- Cu2HgTiSSe3 [Cm]: PET-MAD-S 1.6 (machine-learned potential) shear modulus (Hill average) 16.09 GPa, Young's modulus (Hill average) 44.57 GPa, Poisson's ratio (Hill average) 0.385, longitudinal speed of sound in a polycrystal 3.813 km/s, transverse speed of sound in a polycrystal 1.647 km/s, elastic Debye temperature 196.1 K
- Pd7Cu [Fm-3m]: EAM (force field) shear modulus (Hill average) 50.75 GPa, Young's modulus (Hill average) 139.7 GPa, elastic constant C11 226.4 GPa, elastic constant C12 169.5 GPa, elastic constant C44 74.75 GPa, Poisson's ratio (Hill average) 0.376